DFT (r2SCAN) gives BaCuSn in #129 a density of states within about 0.4 eV of the Fermi energy of 0.589 states/eV per atom.
PET-OMat-S (machine-learned potential) predicts that As substituting for Si in SrCu3Si2 in P63/mmc (1 in 12) has a substitution energy of -0.36 eV.